Calculated properties

r2SCAN meta-GGA gives Al solute atom in the Σ9 (114)/[1-10] symmetric tilt GB of face-centred cubic Ir (replacing iridium 0.5 Å from the grain-boundary plane, one solute atom for every 1.25 nm²) (remark: this method missed its lab check) a solute segregation energy, referenced to a substitutional site in bulk Ir (negative values favour segregation) of -0.36 eV.

r2SCAN meta-GGA gives O at the coincidence interface of Ir(111) with β-Si3N4(0001) (substituting for Ir on the interface plane, one solute atom per 1.60 nm², matched at 25:3 surface cells, rotated by 30°, Si3N4 strained by 3.2% and 3.2%) (remark: not checked against measurements; an idealized interface, with no sites tried inside the Si3N4; the solute relaxes over 1 Å off that site) a solute segregation energy, referenced to a substitutional site in bulk Ir (negative values favour segregation) of -3.21 eV.